MACE-MPA-0 (machine-learned potential) gives VCo3 in I4/mmm an elastic stiffness c44 of 135.3 GPa, a Poisson's ratio (Voigt–Reuss–Hill average) of 0.294, a longitudinal sound velocity v_l (polycrystalline) of 6.513 km s⁻¹, an isotropic aggregate V_S of 3.520 km s⁻¹ and a θ_D from elastic constants of 524.9 K.